When Ge3SnSe2Te2 (Pmmm) is calculated with PBE (remark: doubtful: it includes the strain energy of another functional's geometry), the formation energy per atom is -0.18 eV/atom.
When NaAl2P (P6222) is calculated with PET-OMat-S (machine-learned potential) (remark: doubtful: it relaxed to a cell whose proportions differ from the given one's by over 8%), the formation energy per atom is -0.07 eV/atom.
We ran PW91 on NaTiO3 (P4mm) and found that its formation energy per atom is -2.27 eV/atom.
When PtRu6CuAl8 (Pmmm) is calculated with SevenNet-l3i5 (machine-learned potential), the formation energy per atom is -0.73 eV/atom.